| crystal | space group | system | method | remark | result | expt. |
|---|---|---|---|---|---|---|
| orthorhombic NbV₂Si | Ama2, #40 | - | MS1 | doubtful: it includes the strain energy of another functional's geometry | energy of formation -0.34 eV per atom | - |
| trigonal ordered Hf₀.₅Zr₀.₅SeTe | P3̄m1, #164 | - | DFT-LDA | - | density of states within about 0.4 eV of the Fermi level 0.252 states/eV per atom | - |
| trigonal ZrMoSi₂C₄ | P3m1, #156 | - | MACE-MPA-0 (machine-learned potential) | doubtful: it relaxed to a cell whose proportions differ from the given one's by over 8% | volume 12.4 Å³ per atom | - |
| tetragonal Hf₂Cu₂PbSiAs₂ | P4̄m2, #115 | - | HISS | - | density of states within about 0.2 eV of the Fermi level 0.079 states/eV per atom | - |
| monoclinic ordered Zr₀.₂₅Ti₀.₇₅Si₀.₇₅Ge₀.₂₅ | Pm, #6 | +3.6% shear strain between [100] and [010] | HSE06 hybrid DFT | - | theoretical band gap 0.00 eV | - |
| monoclinic MnHgCl₂ | C2/m, #12 | - | HSE06 hybrid DFT | - | largest spin moment on one atom 4.546 μB | - |
| orthorhombic MgGa₂SnN₄ | Pmm2, #25 | - | r2SCAN meta-GGA | - | hole mass (harmonic mean over directions) 0.333 m_e | - |
| tetragonal Co₅Ir | P4/mmm, #123 | - | r2SCAN+rVV10 | - | theoretical band gap 0.00 eV | - |
| HfAuCuIn | F-43m | - | vdW-DF3-opt2 | - | density of states within about 0.2 eV of the Fermi level 0.342 states/eV per atom | - |
| tetragonal CoIr₆Al | P4/mmm, #123 | - | DFT (PBEsol) | - | density 19.03 g/cm³; mean distance to the nearest neighbour 2.642 Å; lattice constant a 3.774 Å; lattice constant c 7.593 Å; mean distance from the Ir site to its 12 nearest neighbours 2.674 Å | - |
| trigonal Ga₄N₂PAs | P3m1, #156 | - | r2SCAN meta-GGA | - | density of states within about 0.2 eV of the Fermi level 0.057 states/eV per atom | - |
| hexagonal aluminum antimonide | P6₃/mmc, #194 | - | HSE06 hybrid DFT | - | theoretical band gap 0.00 eV | AlSb (F-43m): band gap 1.63 eV (300 K, bulk) |
| monoclinic Y₅HfN₆ | C2/m, #12 | at 15 GPa | AM05 | - | density of states within about 0.4 eV of the Fermi level 0.116 states/eV per atom | - |
| trigonal VTaNbN₃ | P3m1, #156 | at 6 GPa | revTPSS | - | density of states within about 0.2 eV of the Fermi level 0.582 states/eV per atom | - |
| K4AuCuAsP | Cm | at 2 GPa | r2SCAN meta-GGA | doubtful | hole mass (harmonic mean over directions) 2.138 m_e | - |
| Ga2B3N5 | Cm | - | HSE06 hybrid DFT | - | volume 7.8 Å³ per atom | - |
| TaTiS₂Se₂ | - | sheet | MS2 | doubtful | net moment 0.14 μB per atom | - |
| trigonal HgMn₃Se₃Te | P3m1, #156 | spins alternating (11-20) planes | MVS | - | net moment 0.00 μB per atom | - |
| monoclinic AgAu₃Ge | C2/c, #15 | - | DFT-LDA | - | volume 16.8 Å³ per atom | - |
| trigonal In₄NP₃ | P3m1, #156 | - | DFT (PBEsol) | - | elastic constant C44 26.45 GPa; Poisson's ratio (Hill average) 0.318; Vickers hardness (empirical estimate) 4.620 GPa; longitudinal speed of sound in a polycrystal 4.712 km/s; transverse speed of sound in a polycrystal 2.434 km/s; elastic Debye temperature 286.3 K | - |
| rhombohedral Zn₇Se₆Te | R3m, #160 | - | MACE-MPA-0 (machine-learned potential) | without LO-TO splitting | top optical phonon 226 cm⁻¹ | - |
| MgAg3 | Pmmn | - | EAM (force field) | - | shear modulus (Hill average) 21.01 GPa; Young's modulus (Hill average) 58.28 GPa; Poisson's ratio (Hill average) 0.387; longitudinal speed of sound in a polycrystal 3.793 km/s; transverse speed of sound in a polycrystal 1.630 km/s; elastic Debye temperature 208.2 K | - |
| trigonal LaYCu₂O₄ | P3̄m1, #164 | - | WC | - | lowest optical phonon at the zone centre (negative if imaginary) 35.64 cm⁻¹ | - |
| Rb3CrTe4 | I-43m | -1.5% biaxial strain in the (001) plane, other dimensions held | HSE12s | - | net moment 0.12 μB per atom | - |